Calculated properties

HSEsol predicts that hexagonal manganese(II) telluride (MnTe) (space group P6₃/mmc) (remark: not the ground state) has a magnetic moment per atom of 2.31 μ_B/atom.
HSEsol predicts that tetragonal BiNiO₂S (space group P4mm) has a magnetic moment per atom of 0.20 μ_B/atom.